First-principles data

Within DFT (PBEsol), AuCuIn$_4$ intermetallic (P4/mmm, No. 123) (+1% biaxial (110) strain at constant perpendicular cell length) is found to have a minimum optical phonon frequency ω$_{min}$ at the Γ point (imaginary modes negative) of 64.80 1/cm.